With transition-state theory on rev-vdW-DF2//r2SCAN+rVV10, we obtain for the reaction O-H* + Mo(MeCp)(CO)2(NO) → O-Mo(CO)2(NO)* + MeCpH (Mo(MeCp)(CO)2(NO) = dicarbonyl(methylcyclopentadienyl)(nitrosyl)molybdenum) on β-Si3N4(0001) with 6.0 × 10¹⁴ cm⁻² OH and 6.0 × 10¹⁴ cm⁻² NH (at a gas pressure of 10 Pa, in a 1.50 nm² simulation cell) (remark: this method missed its lab check on sticking probabilities; a higher saddle may lie on the way; an unconfirmed saddle; the slab has a lower form) a Arrhenius activation energy of the reaction from the adsorbed state (250 °C) of 1.44 eV, a log10 of the rate constant of the reaction from the adsorbed state in s⁻¹ (250 °C) of -1.7 and a log10 of the reaction probability per collision (250 °C) of -14.4. Calculations on the reaction [C3H5O]* + MoCl5 → Cl* + [C3H5O]MoCl4* at a full inhibitor layer of acetone (bound by acetone → C3H5O* + ½ H2; 4.6 per nm²) on bare Mo(110) surface (at a gas pressure of 10 Pa, in a 1.54 nm² simulation cell) with transition-state theory on optB88-vdW//r2SCAN+rVV10 (remark: not checked against measurements; each molecule is taken to wait as the bound ion; from a constrained structure, not a true saddle; the adsorbed precursor is ionized, so this holds only at about one per cell; the top may be a constrained point on the way into the layer; with estimated vibrations) yield a Arrhenius activation energy of the reaction from the adsorbed state (400 °C) of 0.36 eV, a log10 of the rate constant of the reaction from the adsorbed state in s⁻¹ (400 °C) of 9.3 and a log10 of the forward rate per site in s⁻¹, ignoring the reverse reaction (400 °C) of 4.1. With transition-state theory on HSE06-D3(BJ)//r2SCAN+rVV10, we obtain for the reaction O-H* + MoO2Cl2 → O-MoO2Cl* + HCl at a full inhibitor layer of (dimethylamino)trimethylsilane (bound by SiMe3(NMe2) + H* → SiC3H9* + C2H7N; 2.5 per nm²) on amorphous HfO2 with 6.7 OH per nm² (1.19 nm² cell, gas at 10 Pa) (remark: not checked against measurements; an unconfirmed saddle; one patch of a glass that a learned potential made; with estimated vibrations) a Arrhenius activation energy of the reaction from the adsorbed state (400 °C) of 0.85 eV, a log10 of the rate constant of the reaction from the adsorbed state in s⁻¹ (400 °C) of 6.8 and a log10 of the reaction probability per collision (400 °C) of -0.7. With transition-state theory on HSE06-D3(BJ)//r2SCAN+rVV10, we obtain for the reaction OH* + Hhfac → hfac* + H2O (Hhfac = hexafluoroacetylacetone (enol)) on methyl-terminated amorphous SiO2 with residual OH (2.8 Si-CH3 and 1.4 OH per nm²), a model of SiOCH (at a gas pressure of 10 Pa, in a 1.45 nm² simulation cell) (remark: r2SCAN+rVV10 missed its lab check on sticking probabilities; one patch of a glass that a learned potential made; the slab may have a lower form) a Arrhenius activation energy of the reaction from the adsorbed state (250 °C) of 1.21 eV, a log10 of the rate constant of the reaction from the adsorbed state in s⁻¹ (250 °C) of 1.0, a log10 of the reverse rate constant in s⁻¹ (250 °C) of 6.9 and a log10 of the reaction probability per collision (250 °C) of -10.8. With transition-state theory on r2SCAN+rVV10, we obtain for the reaction C5H13O3Si* + H2O → C5H14O3Si + OH* at a full inhibitor layer of trimethoxy(propyl)silane (bound by Si(nPr)(OMe)3 + H* → SiC5H13O2* + CH4O; 2.0 per nm²) on amorphous TiO2 with 4.1 OH/nm² (at a gas pressure of 10 Pa, in a 1.46 nm² simulation cell) (remark: this method missed its lab check on layers' densities and losses; one patch of a glass that a learned potential made; the reference surface relaxed to a lower form; with estimated vibrations) a Arrhenius activation energy of the reaction from the adsorbed state (250 °C) of 1.20 eV, a log10 of the prefactor of the reaction from the adsorbed state in s⁻¹ (250 °C) of 12.7, a log10 of the rate constant of the reaction from the adsorbed state in s⁻¹ (250 °C) of 1.2, a log10 of the reverse rate constant in s⁻¹ (250 °C) of 10.7, a Arrhenius activation energy of desorption of the gaseous product (250 °C) of 1.22 eV and a log10 of the prefactor of desorption of the gaseous product in s⁻¹ (250 °C) of 19.5. With transition-state theory on optB88-vdW//r2SCAN+rVV10, we obtain for the reaction O-H* + SiH3Cl → O-SiH3* + HCl on amorphous Si2N2O surface model with NH2, OH and NH groups at respective areal densities of 1.7, 3.4 and 3.4 nm⁻² (at a gas pressure of 10 Pa, in a 1.18 nm² simulation cell) (remark: r2SCAN+rVV10 missed its lab check on sticking probabilities; its edge-sharing tetrahedra may be unusually reactive; one patch of a glass that a learned potential made; the slab has a lower form; with estimated vibrations) a Arrhenius activation energy of the reaction from the adsorbed state (250 °C) of 0.67 eV, a log10 of the rate constant of the reaction from the adsorbed state in s⁻¹ (250 °C) of 5.4, a log10 of the reverse rate constant in s⁻¹ (250 °C) of 6.2 and a log10 of the reaction probability per collision (250 °C) of -6.7. Calculations on the reaction HfCl4 → HfCl3* + Cl* at a full inhibitor layer of 1,2,4-triazole (bound by triazole → C2H2N3* + ½ H2; 5.4 per nm²), less one molecule per cell, on bare Cu(111) surface (at a gas pressure of 10 Pa, in a 1.48 nm² simulation cell) with transition-state theory on rev-vdW-DF2//r2SCAN+rVV10 (remark: not checked against measurements; the inhibitors move aside, over an unknown barrier; with estimated vibrations) yield a Arrhenius activation energy of the reaction from the adsorbed state (250 °C) of 0.20 eV, a log10 of the rate constant of the reaction from the adsorbed state in s⁻¹ (250 °C) of 11.2, a log10 of the reverse rate constant in s⁻¹ (250 °C) of 11.3 and a log10 of the forward rate per site in s⁻¹, ignoring the reverse reaction (250 °C) of 4.1. With transition-state theory on rev-vdW-DF2//r2SCAN+rVV10, we obtain for the reaction Ru(chd)(CO)3 → C9H7O3Ru* + H* (by C-H scission; Ru(chd)(CO)3 = tricarbonyl(1,3-cyclohexadiene)ruthenium) on bare Pt(111) (1.07 nm² cell, gas at 10 Pa) (remark: this method missed its lab check on sticking probabilities; its electronic state is in doubt; the adsorbed molecule has a nearly broken bond; with estimated vibrations) a Arrhenius activation energy of the reaction from the adsorbed state (250 °C) of 0.60 eV and a log10 of the rate constant of the reaction from the adsorbed state in s⁻¹ (250 °C) of 7.3. Calculations on the reaction O-H* + RuCp2 → O-Ru(C5H5)* + CpH (RuCp2 = bis(cyclopentadienyl)ruthenium) on amorphous Al2O3 with 7.2 OH/nm² (at a gas pressure of 10 Pa, in a 1.11 nm² simulation cell) with transition-state theory on optB88-vdW//r2SCAN+rVV10 (remark: r2SCAN+rVV10 missed its lab check on sticking probabilities; one patch of a glass that a learned potential made; the slab has a lower form) yield a Arrhenius activation energy of the reaction from the adsorbed state (250 °C) of 1.94 eV, a log10 of the rate constant of the reaction from the adsorbed state in s⁻¹ (250 °C) of -6.9, a log10 of the reverse rate constant in s⁻¹ (250 °C) of 7.7 and a log10 of the reaction probability per collision (250 °C) of -14.5. Calculations on the reaction Ru(dmbd)(CO)3 → Ru(dmbd)(CO)2* + CO* (Ru(dmbd)(CO)3 = tricarbonyl(2,3-dimethylbutadiene)ruthenium) at a full inhibitor layer of butanal (bound by butanal → C4H7O* + ½ H2; 5.6 per nm²), less one molecule per cell, on bare TiN(100) slab (at a gas pressure of 10 Pa, in a 1.78 nm² simulation cell) with transition-state theory on rev-vdW-DF2//r2SCAN+rVV10 (remark: not checked against measurements; a higher saddle may lie on the way; a spectator ligand has slipped on or left its metal; from a constrained structure, not a true saddle; its electronic state is in doubt; with estimated vibrations) yield a Arrhenius activation energy of the reaction from the adsorbed state (250 °C) of 2.20 eV, a log10 of the rate constant of the reaction from the adsorbed state in s⁻¹ (250 °C) of -9.4 and a log10 of the forward rate per site in s⁻¹, ignoring the reverse reaction (250 °C) of -20.4. With transition-state theory on HSE06-D3(BJ)//r2SCAN+rVV10, we obtain for the reaction [C2H5O]* + Ru(EtCp)2 → EtCp* + [C2H5O]Ru(EtCp) (Ru(EtCp)2 = bis(ethylcyclopentadienyl)ruthenium) at a full inhibitor layer of ethanol (bound by EtOH + OH* → C2H5O* + H2O; 4.7 per nm²) on amorphous Ta2O5 with 4.7 OH per nm² (1.27 nm² cell, gas at 10 Pa) (remark: not checked against measurements; from a constrained structure, not a true saddle; one patch of a glass that a learned potential made; the products lie above the transition state; the slab has a lower form; with estimated vibrations) a Arrhenius activation energy of the reaction from the adsorbed state (250 °C) of 2.88 eV, a log10 of the rate constant of the reaction from the adsorbed state in s⁻¹ (250 °C) of -15.7 and a log10 of the reaction probability per collision (250 °C) of -28.4. With transition-state theory on ωB97M-V//r2SCAN+rVV10, we obtain for the reaction Zr(NMe2)4 → Zr(NMe2)3* + NMe2* (Zr(NMe2)4 = tetrakis(dimethylamido)zirconium) at a full inhibitor layer of (dimethylamino)trimethylsilane (bound by SiMe3(NMe2) + H* → SiC3H9* + C2H7N; 3.0 per nm²) on hydroxylated monoclinic ZrO2(-111), with 4.5 bridging OH per nm² (1.33 nm² cell, gas at 10 Pa) (remark: not checked against measurements; a higher saddle may lie on the way; from a constrained structure, not a true saddle; with estimated vibrations) a Arrhenius activation energy of the reaction from the adsorbed state (250 °C) of 3.27 eV, a log10 of the rate constant of the reaction from the adsorbed state in s⁻¹ (250 °C) of -24.7 and a log10 of the reaction probability per collision (250 °C) of -37.0. With transition-state theory on r2SCAN+rVV10, we obtain for the reaction Ru(EtCp)2 → C14H17Ru* + H* (by C-H scission; Ru(EtCp)2 = bis(ethylcyclopentadienyl)ruthenium) at a full inhibitor layer of aniline (bound by aniline → C6H6N* + ½ H2; 2.0 per nm²), less one molecule per cell, on bare Co(0001) surface (at a gas pressure of 10 Pa, in a 1.47 nm² simulation cell) (remark: not checked against measurements; an unconfirmed saddle; with estimated vibrations) a Arrhenius activation energy of the reaction from the adsorbed state (250 °C) of 0.40 eV, a log10 of the prefactor of the reaction from the adsorbed state in s⁻¹ (250 °C) of 13.1, a log10 of the rate constant of the reaction from the adsorbed state in s⁻¹ (250 °C) of 9.3, a log10 of the reverse rate constant in s⁻¹ (250 °C) of 3.3 and a log10 of the reaction probability per collision (250 °C) of 0.0. With transition-state theory on r2SCAN+rVV10, we obtain for the reaction SiHCl3 → SiHCl2* + Cl* on p(2×2) asymmetric-dimer structure of clean Si(100) (at a gas pressure of 10 Pa, in a 1.18 nm² simulation cell) (remark: this method missed its lab check on sticking probabilities; a lower path may exist) a Arrhenius activation energy of the reaction from the adsorbed state (250 °C) of 0.15 eV, a log10 of the prefactor of the reaction from the adsorbed state in s⁻¹ (250 °C) of 11.8, a log10 of the rate constant of the reaction from the adsorbed state in s⁻¹ (250 °C) of 10.3, a log10 of the reverse rate constant in s⁻¹ (250 °C) of -8.6 and a log10 of the reaction probability per collision (250 °C) of -2.5. With transition-state theory on optB88-vdW//r2SCAN+rVV10, we obtain for the reaction CoCp(CO)2 → Co(C5H5)(CO)* + CO (CoCp(CO)2 = dicarbonyl(cyclopentadienyl)cobalt) on native copper oxide modeled as Cu2O(100) with 5.6 bridging OH nm⁻² (at a gas pressure of 10 Pa, in a 1.43 nm² simulation cell) (remark: r2SCAN+rVV10 missed its lab check on sticking probabilities; a structure isn't fully relaxed) a Arrhenius activation energy of the reaction from the adsorbed state (250 °C) of 1.16 eV, a log10 of the rate constant of the reaction from the adsorbed state in s⁻¹ (250 °C) of 0.8, a log10 of the reverse rate constant in s⁻¹ (250 °C) of 12.1 and a log10 of the reaction probability per collision (250 °C) of -10.7. With transition-state theory on optB88-vdW//r2SCAN+rVV10, we obtain for the reaction Mo(NMe2)4 → C8H23MoN4* + H* (by C-H scission; Mo(NMe2)4 = tetrakis(dimethylamido)molybdenum) on bare W(110) surface (at a gas pressure of 10 Pa, in a 1.13 nm² simulation cell) (remark: r2SCAN+rVV10 missed its lab check on sticking probabilities; a lower, reacted state exists; other bonds change too; the adsorbed molecule has a nearly broken bond; with estimated vibrations) a Arrhenius activation energy of the reaction from the adsorbed state (250 °C) of 0.51 eV and a log10 of the rate constant of the reaction from the adsorbed state in s⁻¹ (250 °C) of 8.1. Calculations on the reaction RuCpEt(CO)2 → C9H9O2Ru* + H* (by C-H scission; RuCpEt(CO)2 = dicarbonyl(cyclopentadienyl)(ethyl)ruthenium) on bare C54-TiSi2(001) (1.57 nm² cell, gas at 10 Pa) with transition-state theory on optB88-vdW//r2SCAN+rVV10 (remark: r2SCAN+rVV10 missed its lab check on sticking probabilities; includes a rearrangement of the surface; the adsorbed molecule has a nearly broken bond; the slab has a lower form; with estimated vibrations) yield a Arrhenius activation energy of the reaction from the adsorbed state (250 °C) of 0.69 eV and a log10 of the rate constant of the reaction from the adsorbed state in s⁻¹ (250 °C) of 6.1. With transition-state theory on optB88-vdW//r2SCAN+rVV10, we obtain for the reaction Hf(MeCp)2Me(OMe) → C14H19HfO* + H* (by C-H scission; Hf(MeCp)2Me(OMe) = methoxo(methyl)bis(methylcyclopentadienyl)hafnium) at a full inhibitor layer of 3-hexyne (bound by hexyne → C6H9* + ½ H2; 3.2 per nm²) on bare Ru(0001) surface (at a gas pressure of 10 Pa, in a 1.57 nm² simulation cell) (remark: not checked against measurements; with estimated vibrations) a Arrhenius activation energy of the reaction from the adsorbed state (250 °C) of 2.01 eV, a log10 of the rate constant of the reaction from the adsorbed state in s⁻¹ (250 °C) of -8.9 and a log10 of the reaction probability per collision (250 °C) of -19.7.